At the r2SCAN ΔSCF on r2SCAN+rVV10 geometries level, a surface O atom (bonded to 3 Hf; 3.2 Å below the adsorbate-free surface's top heavy atom; one of 2 alike) beside intact adsorbed Sn(NMe2)4 on monoclinic HfO2 (-111) surface after fluorination (18.3 × 10¹⁴ F atoms/cm²) (at a coverage of 0.76/nm²) (remark: its lab check passed, but had no case like this; the surface is metastable, as it has a lower form; a bond of the surface opens) shows a core-level O 1s binding energy (from the vacuum level of the adsorbate-free surface, calibrated to one measured line) of 537.55 eV, a core-level O 1s binding-energy shift (relative to the substrate's own line) of -0.28 eV, an initial-state part of the O 1s shift (relative to the substrate's own line) of -0.28 eV and a final-state (screening) part of the O 1s shift (relative to the substrate's own line) of 0.00 eV.
At the PBEsol ΔSCF on r2SCAN+rVV10 geometries level, an O atom (in H5O3Si2; bonded to H and O; accepting an H bond from O, donating an H bond to O) of the adsorbed product of the step O-SiH2(SiH3)* + O3 → O-SiH(SiH3)(OOOH)* (earlier: Si3H8 binds at O-H and loses SiH3 as SiH4) on α-cristobalite SiO2(101) surface with 4.9 single silanol groups per nm² (at a coverage of 0.61/nm²) (remark: its lab check passed, but had no case like this; the product may have lower forms; less sure, as electrons probably drifted into a level that the hole pulls down) shows a core-level O 1s binding energy (from the vacuum level of the adsorbate-free surface, calibrated to one measured line) of 539.33 eV and a core-level O 1s binding-energy shift (relative to the substrate's own line) of 1.39 eV.